DFT-HSE06 predicts that palladium-site zinc (Zn_{Pd}) in Sc4PdNi2Cu (space group R-3m) (on 1 of 4 sublattice sites) has a density of states within about 0.4 eV of the Fermi level of 0.520 states/eV per atom.

DFT-r2SCAN gives Ni substituting for Cu in Y2AuCuSi2 (space group P-6m2) (1 in 4) a density of states within about 0.4 eV of the Fermi level of 0.386 states/eV per atom.